Simulation summary

Task: estimate the r2SCAN+rVV10 result for monoclinic C₆H₁₅Cl₃N₃Sc (P2₁/m, monoclinic).
Answer: mean Bader basin volume (N) 9.4 Å³, mean Bader basin volume (H) 6.7 Å³, mean Bader basin volume (Sc) 9.8 Å³, mean Bader basin volume (C) 8.2 Å³ and mean Bader basin volume (Cl) 36.3 Å³

Task: estimate the DFT (r2SCAN) result for La2Ni3CuP4 (P-4m2).
Answer: mean Bader basin volume (La) 19.3 Å³, mean Bader basin volume (Ni) 12.1 Å³, mean Bader basin volume (Cu) 12.1 Å³ and mean Bader basin volume (P) 17.5 Å³